Crystal & Symmetry & System & Functional & Remark & Result \\
\hline
first transition state in the aqueous cleavage of the Si-O bond of Si(OSiH3)2F-OSiH3 (a cluster model of SiO2) by H2O2 (keeping its O-O bond) & - & 3 further explicit waters, etchant at 1 mol/L, associative path; at this point: Si-O forms and H transfer & ωB97M-V/SMD//B3LYP-D4 & - & bond order (Wiberg) of the Si–O linkage to the departing fragment 0.72; intrinsic atomic orbital (IAO) charge on the Si center 1.91 e; IAO charge on the leaving O -1.01 e; Wiberg bond order (WBO) of the forming silicon–oxygen bond 0.37 \\
second intermediate in the aqueous cleavage of the Si-Ge bond of Si(OSiH3)3-GeH3 (a cluster model of SiGe under its native oxide) by HF & - & 3 further explicit waters, etchant at 1 mol/L, associative path; at this point: with the bond broken and a new group on the center & ωB97M-V/SMD//B3LYP-D4 & a structure keeps a stray imaginary mode & intrinsic atomic orbital (IAO) charge on the Si center 2.00 e; IAO charge on the leaving Ge -0.29 e; Wiberg bond index (WBI) for the new Si-F bond 0.63 \\
Ru & P6$_3$/mmc & point defect Va$_\text{Ru}$ & RPBE + transition-state theory with r2SCAN vibrations & the same calculation in r2SCAN missed its lab check on diffusion in compounds, but not in pure metals & log10 D$_{defect}$ (cm²/s) at 300 °C, in-plane (⊥ c) -20.2 \\
Ag atom dissolved interstitially in amorphous Ta$_{50}$N$_{32}$O$_{18}$ & - & optimized from starting points in the largest free-volume pockets, avg. over sites & r²SCAN & a learned potential made the glass & QTAIM charge of Ag at the saddle point of the hop with the smallest migration barrier 0.33 e; Bader volume of Ag at the transition state of the easiest hop 17.6 Å^3; local magnetic moment of Ag at the transition state of the lowest-barrier jump 0.0 μ_B; distance from Ag to its nearest atom at the easiest hop's saddle 2.16 Å \\
alpha-quartz SiO$_2$ & P3$_2$21 & point defect Ga$_\text{Si}$, minimum-energy configuration at every charge state & DD-r2SCAN & not checked against measurements & lowest diagonal component of the elastic dipole tensor in its principal axes, for charge state -1 and a Fermi level at the valence band edge (positive if it swells the crystal) 0.4 eV; second-largest principal value of the elastic dipole tensor P$_{ij}$ at q = -1 with the Fermi level at the valence band edge (positive sign for expansion) 1.2 eV; highest elastic dipole principal value for the defect with charge -1, Fermi level at the top of the valence band (expansion positive) 4.9 eV \\
SiO$_2$-on-Si$_3$N$_4$ structure & - & Si atom (bonded to 1 O at 1.70 Å and 1 N at 1.71 Å with an angle of 104°; 0.0 Å from the defect's centre; 0.2 Å into the amorphous Si3N4 from the interface) at a Si dangling bond (backed by two N and one O) (charge -1; 0.2 Å into the amorphous Si3N4 from the interface) in a stack & r2SCAN ΔSCF on HSE06 geometries & atoms' shifts narrowly missed their lab check; one small model of the interface; the frozen core made Si's shifts 12% too large in test molecules & Si 2p core-level shift with respect to the mean binding energy in the interior of a-Si$_3$N$_4$ without the defect -1.50 eV \\
Mo(110)-(2×1) with 0.5 ML of O in threefold hollow sites & - & adsorbed product of the step HfCl4 → HfCl3* + Cl*, adsorbed at an areal density of 0.89/nm² & r2SCAN on r2SCAN+rVV10 geometries & the product may have lower forms & work function after adsorption 5.23 eV \\
amorphous indium gallium oxide (1:2 In:Ga) with one O replaced by F & - & at an O site with original bond lengths of 1.93, 1.95 and 1.97 Å (Ga–O) and 2.15 Å (In–O) & HSE06 (relaxed in HSE06) & a learned potential made the glass; not checked against measurements; one site in one model; may include the glass's own relaxation; the ion has left its site, so it's more like an interstitial near a neutral vacancy & (1+/1−) CTL below the CBM -0.54 eV \\
cubic diamond (C) & - & point defect Sc$_\text{C}$, [defect] = 1×10²⁰ cm⁻³, q = +1, ignoring scattering from mobile carriers & r2SCAN + T-matrix and Boltzmann transport & this method missed its lab check on dopants that give free carriers; rough, as its electronic state depends on the k-points & mean phonon-defect scattering rate τ⁻¹ at 4 THz from the mass perturbation V$_M$ alone 0.38 ns⁻¹; mean phonon-defect scattering rate τ⁻¹ at 6 THz from the mass perturbation V$_M$ alone 2.6 ns⁻¹; mean phonon-defect scattering rate τ⁻¹ at 8 THz from the mass perturbation V$_M$ alone 13 ns⁻¹; mean phonon-defect scattering rate τ⁻¹ at 12 THz from the mass perturbation V$_M$ alone 260 ns⁻¹; mean phonon-defect scattering rate τ⁻¹ at 16 THz from the mass perturbation V$_M$ alone 110 ns⁻¹; mean phonon-defect scattering rate τ⁻¹ at 24 THz from the mass perturbation V$_M$ alone 72 ns⁻¹ \\
GaF$_3$(01$\bar{1}$2) slab with one more GaF$_3$ unit & - & reaction Ga* + F* + Al(CH3)3(g) → Ga(CH3)* + AlF(CH3)2(g) at the added Ga atom (originally bonded to 6 F), A = 2.01 nm² per surface cell & ωB97M-V//r2SCAN+rVV10 & not checked against measurements & reaction energy ΔE for taking up the ligand -1.67 eV \\
amorphous In-Ga-Zn-O (In:Ga:Zn = 3:1:2) & - & O atom (bonded to 1 Ga and 3 Zn; 3.49 Å from the defect) at interstitial H (charge -1; as H on metal; nearest metals Zn at 1.7 Å, In at 2.0 Å, Ga at 2.9 Å, Zn at 2.9 Å and Zn at 3.2 Å) & r²SCAN & not checked against measurements; a learned potential made the glass; usually not the lowest form at this charge; without the cell's charged background, about 0.2 eV higher per unit of positive charge; with the core hole its sign may differ & initial-state O 1s core-level shift (CLS) from the mean O binding energy in the defect-free film -0.24 eV; defect-induced initial-state shift in the O 1s binding energy of the same atom -0.02 eV \\
the reaction SiHCH3* → SiCH3* + H* on Ni-terminated δ-Ni2Si(100) (axes b < a < c) & - & - & optB88-vdW//rev-vdW-DF2 & not checked against measurements & reaction energy with each species adsorbed separately 0.08 eV \\
CaF2-type CoSi$_2$ & - & - & RPBE & not checked against measurements & λ$_{ep}$ 0.412; electron–phonon transport coupling parameter 0.395; ω$_{log}$ 24.6 meV \\
gaseous SnMe2Et⁺ & - & singlet, cation of: ethyldimethyltin & ωB97X-D3(BJ) & - & charge on the Sn atom from Hirshfeld population analysis (HPA) 0.84 e; Hirshfeld charge on each CH3 ligand 0.04 e; Hirshfeld partial charge on the ethyl (Et) ligand 0.09 e \\
SiO$_2$/Si$_{0.5}$Ge$_{0.5}$(001) strained to Si & - & O atom (bonded to 2 Si at 1.59 to 1.65 Å with an angle of 163°; 1.6 Å from the defect's centre; 0.4 Å into the amorphous SiO2 from the interface) at a Si dangling bond (backed by one Ge, one O and one Si) (charge +1; 1.0 Å into the Si0.5Ge0.5 from the interface) in a stack & HSE06 & one small model of the interface; the alloy is an ordered stand-in & ground-state O partial charge from intrinsic atomic orbitals -0.86 e \\
amorphous In-Ga-O with In:Ga = 3:1 & - & Ga atom (neighbours O at 1.80, 1.86 and 1.87 Å; H at 1.62 Å; nearest metal In at 3.01 Å; 1.62 Å from the defect) at an O vacancy holding one H (charge +1; as H on metal; the missing O was bonded to 1 In and 2 Ga; nearest metals Ga at 1.7 Å, In at 2.2 Å, Ga at 2.4 Å, Ga at 2.7 Å and Ga at 3.5 Å) & LAK on r2SCAN geometries & such values missed their lab check; a learned potential made the glass; the sign means little, as η is near 1 & nuclear quadrupole coupling constant C_Q of ⁷¹Ga 14.8 MHz; asymmetry parameter η of the electric field gradient tensor 0.84 \\
gas-phase dissociative ionization e⁻ + SiCl(OEt) → SiCl⁺ + OEt + 2 e⁻ & - & - & ωB97M-V//ωB97X-D3(BJ) & not checked against measurements; a structure keeps a stray imaginary mode & E$_{th}$ (thermochemical, 0 K) 11.94 eV \\
Mo(110)/a-Al$_2$O$_3$/Mo(110) MIM structure with 6.2 added oxygen atoms per nm² & - & Al atom (bonded to 3 O at 1.76 to 1.81 Å and 1 N at 1.87 Å; bonded to the added N; 3.1 Å into the amorphous Al2O3 from the electrode's outer plane) at interstitial N (1.3 Å outside the electrode's outer plane) in a stack & LAK ΔSCF on r2SCAN geometries & atoms' shifts narrowly missed their lab check; one small model of the interface; the stack has a lower, rebuilt form; includes a wider rearrangement of the stack; the shift's zero is unsure by a few tenths of an eV; the frozen core made Al's shifts 12% off in test molecules & ΔE$_B$(Al 2p) relative to the mean E$_B$ 3 to 5.5 Å from the metal in amorphous Al$_2$O$_3$ without the defect -1.13 eV \\
MgAl2O4 spinel & Fd-3m & Cu on Al's site & DD-RSH-CAM & this method missed its lab check & lowest stable charge state -2 e \\
Zr(NEtMe)4 adsorbed on amorphous Al2O3 with 7.2 OH per nm² & - & coverage 0.45 per nm², intact & r2SCAN+rVV10 & one small patch, and a learned potential made the glass; the surface is metastable, as it has a lower form; at best metastable, as a reacted form is lower in r2SCAN+rVV10; a bond of the surface opens & slab deformation energy 1.29 eV; E(adsorbate in adsorbed geometry) − E(relaxed free adsorbate) 1.45 eV; E$_{int}$ between the deformed adsorbate and surface -4.64 eV; change in nonlocal dispersion energy on adsorption -0.94 eV \\
C54 RuAl$_2$ & - & - & RPBE//rev-vdW-DF2 & - & enthalpy of formation at 298 K (harmonic approximation) -0.682 eV/atom \\
ML SnTe (structure type: SnS) & - & relaxed from an initially polar configuration at a biaxial strain of -4% & r2SCAN+rVV10 & not checked against measurements; it has no polar well & d$_{min}$(Sn–Te) for Sn with CN = 5 2.92 Å; largest Sn–Te interatomic distance for Sn with 5 neighbours 3.10 Å \\
hydroxylated monoclinic HfO$_2$(001) surface with a bridging OH density of 7.6 nm⁻² & - & reaction O-H* + O-HfCl3* → (O)2HfCl2* + HCl (later ligand exchange; following O-H* + HfCl4 → O-HfCl3* + HCl; the grafted Hf is bonded to two O and one OH of the surface; one surface proton has also moved), lateral cell area of 1.06 nm² & rev-vdW-DF2//r2SCAN+rVV10 & r2SCAN+rVV10 missed its lab check on barriers; may be largely strain; the saddle may be that of another motion & barrier height 1.31 eV; E$_a$,rev (from an intermediate) 0.72 eV; maximum uphill energy along the full pathway through desorption, from any state to any later one 1.62 eV \\
dissociative ionization of gas-phase SnH(NH$_2$) by electron impact to give Sn(NH$_2$)⁺ + H + 2e⁻ & - & - & PBE0-D3(BJ)//ωB97X-D3(BJ) & not checked against measurements & E$_{th}$ (thermochemical, 0 K) 9.23 eV \\
InGaZnO$_4$ (indium gallium zinc oxide) & P2/m & Sn$_\text{In}$-Zn$_\text{Ga}$ pair, cation-ordered structure, lowest-energy configuration for each charge state & HSE06 & not checked against measurements & V$_{rel}$ (q = 0) 1.6 Å^3; dE_f/dε for biaxial strain in the (001) plane, tension positive, q = 0 27 meV/%; strain derivative of the defect formation energy under uniaxial tension along [100], charge state 0 18 meV/% \\
stepped H-covered Si(001)-(2×1) with SB steps of the rebonded type & - & reaction SiHCl(g) + H* → SiH2Cl* (insertion in a surface bond) at a surface Si atom that is rebonded to a step, lateral cell area of 4.73 nm² & HSE06-D3(BJ)//r2SCAN+rVV10 & not checked against measurements; other bonds change too; the product isn't quite the equation's & reaction energy relative to the separated reactants -1.01 eV \\
B3 AlAs & - & point defect B$_\text{As}$, [defect] = 1×10²⁰ cm⁻³, q = -2, ignoring scattering from mobile carriers & r2SCAN + T-matrix and Boltzmann transport & this method missed its lab check on dopants that give free carriers; the defect's scattering is probably a little low & avg. phonon-defect relaxation rate 1/τ$_{def}$ (f = 0.5 THz) 0.014 ns⁻¹; avg. phonon-defect relaxation rate 1/τ$_{def}$ (f = 1 THz) 0.25 ns⁻¹; avg. phonon-defect relaxation rate 1/τ$_{def}$ (f = 1.5 THz) 1.3 ns⁻¹; avg. phonon-defect relaxation rate 1/τ$_{def}$ (f = 2 THz) 4.4 ns⁻¹; avg. phonon-defect relaxation rate 1/τ$_{def}$ (f = 3 THz) 38 ns⁻¹; avg. phonon-defect relaxation rate 1/τ$_{def}$ (f = 4 THz) 75 ns⁻¹ \\
amorphous In-Ga-Zn oxide (In:Ga:Zn = 3:2:1) & - & O atom (bonded to 2 Ga and 2 Zn; 3.89 Å from the defect) at an O vacancy holding two H (charge 0; as two H on metals; the missing O was bonded to 2 In, 1 Ga and 1 Zn; nearest metals Zn at 1.9 Å, Ga at 2.1 Å, In at 2.5 Å, In at 3.1 Å and In at 3.6 Å) & r²SCAN & such values missed their lab check; a learned potential made the glass & ¹⁷O quadrupole coupling constant (C_Q) -3.61 MHz; asymmetry parameter η of the electric field gradient tensor 0.10 \\
adsorbed NH$_2$N on Ni(111) & - & - & rev-vdW-DF2 & - & net atoms-in-molecules (AIM) charge of the adsorbate -0.40 e; work-function difference between the surface with and without the adsorbate, one adsorbate per 0.85 nm² -0.88 eV; highest harmonic wavenumber of the adsorbate 3464 1/cm \\
180° wall with an (110) wall plane in the polar o-phase (Pca2_1) of Hf$_{0.5}$Zr$_{0.5}$O$_2$ & - & with the tetragonal pattern kept and the polar layers shifted by half a cell, cations ordered in planes that alternate along b & HSE06 on r2SCAN+rVV10 geometries & not checked against measurements; the cell's two walls differ & wall energy 339.7 mJ/m²; DW motion barrier for a uniform one-step displacement of the whole wall, O confined to its cation tetrahedron 22.4 mJ/m² \\
lone iridium adatom at a B step on Ir(111) whose edge has ruthenium in every second site & - & - & transition-state theory on PBEsol & the same calculation in r2SCAN+rVV10 missed its lab check on barriers; the added element's arrangement is assumed & k$_{hop}$,down per path (T = 25 °C) 640000 s⁻¹; k$_{hop}$,down per path (T = 100 °C) 1.2e+07 s⁻¹; k$_{hop}$,down per path (T = 250 °C) 3.6e+08 s⁻¹; k$_{hop}$,down per path (T = 400 °C) 2.4e+09 s⁻¹ \\
the gas-phase oxidative addition Pt(CH3)2(CO)2 + NH3 → PtH(CH3)2(NH2)(CO)2 & - & - & PW6B95-D3(BJ)//ωB97X-D3(BJ) & the same calculation in ωB97M-V missed its lab check on activation energies & enthalpic barrier at 298 K from infinitely separated reactants along the singlet reaction path 281.3 kJ/mol \\